When the PtGe2/Ge (110) contact is calculated with r2SCAN with HSE06 band edges, the electron barrier is 0.74 eV and the hole barrier is -0.08 eV. When Fm-3m LaMg3(111) on Fm-3m HfO2(111) is calculated with r2SCAN+rVV10 with HSE06 band edges (remark: this method failed a lab check: a barrier's change between two metals on one substrate), the electron barrier is 0.94 eV and the hole barrier is 4.50 eV. When amorphous Tb0.9B0.1O1.5 on 4H-SiC is calculated with r2SCAN with hybrid band edges (remark: a learned potential made the glass; this method failed a lab check: barrier for electrons; 4f levels left out), the electron barrier is -0.098 eV. We ran r2SCAN with HSE06 band edges on the Mo2C/Si (110) contact (remark: this method failed its lab check) and found that its electron barrier is 0.41 eV and its hole barrier is 0.71 eV. We ran r2SCAN with HSE06 band edges on the Pd/diamond (001) contact (remark: this method failed its lab check) and found that its electron barrier is 4.17 eV and its hole barrier is 1.12 eV. Experiment gives Pd on C (diamond) a Schottky barrier for holes of -0.27 eV (hydrogen-terminated surface). We ran r2SCAN+rVV10 with HSE06 band edges on a Nb3Te (110) [Pm-3n] contact on RbErO2 (10-14) [R-3m] (remark: this method failed a lab check: a barrier's change between two metals on one substrate; 4f levels left out) and found that its electron barrier is 0.47 eV and its hole barrier is 4.62 eV. When I4/mmm WSi2(001) on Pa-3 PtP2(110) is calculated with r2SCAN+rVV10 with HSE06 band edges (remark: this method failed a lab check: a barrier's change between two metals on one substrate), the electron barrier is 1.00 eV and the hole barrier is 0.76 eV. When the ZrSi/AlGaAs2 (001) contact is calculated with r2SCAN with HSE06 band edges (remark: this method failed a lab check: a barrier's change between two contacts on one III–V crystal; this method failed a lab check: a barrier's change between two nitrides or other such compounds on Si or Ge), the electron barrier is 0.94 eV and the hole barrier is 0.80 eV. We ran r2SCAN+rVV10 with HSE06 band edges on a NdSe (100) [Fm-3m] contact on LaYO3 (001) [Pnma] (remark: this method failed a lab check: a barrier's change between two metals on one substrate; 4f levels left out) and found that its electron barrier is 2.80 eV and its hole barrier is 3.56 eV. When a Rh (100) [Fm-3m] contact on Ba3In2O6 (001) [I4/mmm] is calculated with r2SCAN+rVV10 with HSE06 band edges (remark: this method failed a lab check: a barrier's change between two metals on one substrate), the electron barrier is -0.12 eV and the hole barrier is 2.23 eV. When Ni(111) on AlN(11−20) (wurtzite structure) is calculated with r2SCAN+rVV10 with HSE06 band edges, the electron barrier is 3.05 eV. We ran r2SCAN+rVV10 with HSE06 band edges on Al(111) on B2O3(01−11) (trigonal boria structure) and found that its electron barrier is 2.75 eV. We ran r2SCAN with HSE06 band edges on the LaCu2/CdTe (110) contact (remark: this method failed its lab check) and found that its electron barrier is -0.09 eV and its hole barrier is 1.33 eV. We ran r2SCAN with HSE06 band edges on the V3Sn/3C-SiC (001) contact (remark: this method failed its lab check) and found that its electron barrier is 0.27 eV and its hole barrier is 1.95 eV. We ran r2SCAN+rVV10 with HSE06 band edges on the monolayer WSSe (Se side down)/Fe (110) interface (remark: this method failed a lab check: a barrier's change between two contacts, against spectra) and found that its electron barrier is 0.936 eV and its hole barrier is 0.994 eV. When an a-Si0.7La0.3O1.85 gate dielectric on 4H-SiC is calculated with r2SCAN with hybrid band edges (remark: a learned potential made the glass; this method failed a lab check: barrier for electrons), the electron barrier is 2.273 eV. We ran r2SCAN with HSE06 band edges on the ScGa2/CdTe (001) contact (remark: this method failed its lab check) and found that its electron barrier is 0.17 eV and its hole barrier is 1.07 eV. We ran r2SCAN with HSE06 band edges on the Ca/InAlP2 (110) contact (remark: this method failed a lab check: a barrier's change between two contacts on one III–V crystal; this method failed a lab check: a barrier's change between two nitrides or other such compounds on Si or Ge) and found that its electron barrier is 0.37 eV and its hole barrier is 1.86 eV. We ran r2SCAN+rVV10 with HSE06 band edges on Cd(0001) on SnO2-ended BaSnO3(001) (cubic perovskite structure) and found that its electron barrier is -0.12 eV. When an YCu5 (0001) [P6/mmm] contact on RuP2 (010) [Pnnm] is calculated with r2SCAN+rVV10 with HSE06 band edges (remark: this method failed a lab check: a barrier's change between two metals on one substrate), the electron barrier is -0.01 eV and the hole barrier is 1.05 eV. We ran r2SCAN with HSE06 band edges on ZrNi on AlN(000-1) (remark: this method failed its lab check) and found that its electron barrier is 2.18 eV and its hole barrier is 3.43 eV. When I4/mmm TiAl3(001) on P-4m2 AlInP2(100) [zincblende (110)] is calculated with r2SCAN+rVV10 with HSE06 band edges (remark: this method failed a lab check: a barrier's change between two metals on one substrate), the electron barrier is 0.94 eV and the hole barrier is 1.25 eV. We ran r2SCAN+rVV10 with HSE06 band edges on a SrMg (111) [Pm-3m] contact on MgTe2 (100) [Pa-3] (remark: this method failed a lab check: a barrier's change between two metals on one substrate) and found that its electron barrier is 0.69 eV and its hole barrier is 1.06 eV. We ran r2SCAN with HSE06 band edges on the Ti4P3/6H-SiC (0001) contact (remark: this method failed its lab check) and found that its electron barrier is 0.71 eV and its hole barrier is 2.20 eV. We ran r2SCAN+rVV10 with HSE06 band edges on a Ti2AlN (0001) [P6_3/mmc] contact on KTbS2 (0001) [R-3m] (remark: this method failed a lab check: a barrier's change between two metals on one substrate; 4f levels left out) and found that its electron barrier is 2.88 eV and its hole barrier is 0.26 eV. We ran r2SCAN+rVV10 with HSE06 band edges on the Rh (111)/Y2SiO5 (001) interface and found that its electron barrier is 3.70 eV. We ran r2SCAN+rVV10 with HSE06 band edges on Cmcm Nb2B3(010) on Pm-3m SrTiO3(110) (remark: this method failed a lab check: a barrier's change between two metals on one substrate) and found that its electron barrier is 0.14 eV and its hole barrier is 3.20 eV. When the CoAl/diamond (001) contact is calculated with r2SCAN with HSE06 band edges (remark: this method failed its lab check), the electron barrier is 4.14 eV and the hole barrier is 1.15 eV. When Sc3Si5 on Si(001), with segregated Au is calculated with r2SCAN with HSE06 band edges (remark: this method failed its lab check), the electron barrier is 0.06 eV and the hole barrier is 1.06 eV. We ran r2SCAN with HSE06 band edges on Al on Si(110) and found that its electron barrier is 0.59 eV and its hole barrier is 0.53 eV. In experiments on Al on Si, the Schottky barrier for electrons is 0.72 eV (300 K) and the Schottky barrier for holes is 0.58 eV (p-type, typical value). We ran r2SCAN+rVV10 with HSE06 band edges on P4/mmm TiAlN2(001) [rock salt (100)] on I-43m Ca4Al6O13(100) (remark: this method failed a lab check: a barrier's change between two metals on one substrate) and found that its electron barrier is 0.65 eV and its hole barrier is 4.95 eV. We ran r2SCAN with HSE06 band edges on the Cd/AlGaSb2 (001) contact (remark: this method failed a lab check: a barrier's change between two contacts on one III–V crystal; this method failed a lab check: a barrier's change between two nitrides or other such compounds on Si or Ge) and found that its electron barrier is 0.66 eV and its hole barrier is 0.18 eV.